First-principles data

formula, symmetry, case, theory, remark, WF [eV]
titanium(III) nitride, "Fm-3m, No. 225", "isolated 0.42 nm thick (100) slab, thickness of 2 atomic planes", PBEsol on rescaled r2SCAN geometries, this method missed its lab check on elements' work functions, 2.64